crystal	symmetry	case	functional	remark	energy of substitution [eV]
RaB2SnO6	R-3	phosphorus substitutional on oxygen, 1 of 18 replaced	r2SCAN	doubtful: the cell isn't fully relaxed	6.31
Ga2Cu2SeTe3	C2	zinc substitutional on gallium, 1 of 8 replaced	r2SCAN+SOC	doubtful: it includes the strain energy of another functional's geometry	-0.03
Al2MgSe4	I-42m	phosphorus substitutional on selenium, 1 of 20 replaced	MS1	doubtful: it includes the strain energy of another functional's geometry	1.82
Al5N4As	Cm	tin substitutional on aluminum (next to 4 N), 1 of 15 replaced	WC	doubtful: it includes the strain energy of another functional's geometry	4.36
M-type lutetium orthotantalate	-	lithium substitutional on tantalum, 1 of 4 replaced	r2SCAN+rVV10	-	12.55
TaSn2S4Se2	P-3m1	Ga substituting for Sn, 1 in 8	r2SCAN+D3(BJ)	-	0.20
BiAg2SbSe4	Imma	arsenic substitutional on selenium (next to 3 Ag, 1 Bi and 2 Sb), 1 of 16 replaced	rev-vdW-DF2	doubtful: it includes the strain energy of another functional's geometry	0.82
orthorhombic PdSe2	Pbca	Re substituting for Pd, 1 in 8	r2SCAN	-	0.31
Al3Cu2La3	P21/m	nickel substitutional on copper, 1 of 8 replaced	r2SCAN	-	-0.16
beta-magnesium molybdate	C2/m	antimony substitutional on molybdenum (site 2 of 2), 1 of 4 replaced	HSE06	doubtful: it includes the strain energy of another functional's geometry	6.30
fergusonite lanthanum orthoniobate	C2/c	selenium substitutional on oxygen (site 2 of 2), 1 of 16 replaced	PBEsol	-	4.47
magnesium telluride	R-3m	bismuth substitutional on magnesium, 1 of 14 replaced	r2SCAN+D3(BJ)	-	2.81
Ge2Si3C3	Pm	gallium substitutional on germanium (site 2 of 2), 1 of 8 replaced	r2SCAN	-	-1.36
AuTi3C	Pm-3m	hafnium substitutional on titanium, 1 of 21 replaced	HSE06	doubtful: it includes the strain energy of another functional's geometry	0.30
Ti8C4O3	C2/m	germanium substitutional on carbon (site 3 of 3), 1 of 8 replaced	PBEsol	-	3.98
AlInSc4N6	P3m1	cadmium substitutional on indium, 1 of 4 replaced	HSE06	doubtful: it includes the strain energy of another functional's geometry	2.33
β-tantalum heminitride	-	ruthenium substitutional on tantalum, 1 of 18 replaced	r2SCAN	-	2.09
palmierite-type Nb2Ba3O8	R-3m	tin substitutional on niobium, 1 of 4 replaced	HSE06	doubtful: it includes the strain energy of another functional's geometry	8.29
SnAg2SiTe4	Fmm2	gold substitutional on tin, 1 of 4 replaced	MACE-MPA-0 (machine-learned potential)	-	0.11
MgHf3Pd12	P4/mmm	Au substituting for Pd (site 1 of 5), 1 in 24	N12	doubtful: it includes the strain energy of another functional's geometry	-0.29
Nb4Ta2Si5	C2/c	tungsten substitutional on tantalum, 1 of 8 replaced	PBEsol	-	0.53
InCu5	Cmmm	nickel substitutional on copper (site 1 of 3), 1 of 30 replaced	MACE-MPA-0 (machine-learned potential)	-	-0.18
TaMoN	P4/nmm	In substituting for Mo, 1 in 8	LAK	doubtful: it includes the strain energy of another functional's geometry	2.46
tribarium silicate	I4/mcm	strontium substitutional on barium (8-fold site), 1 of 12 replaced	r2SCAN+D3(BJ)	doubtful: it includes the strain energy of another functional's geometry	-0.16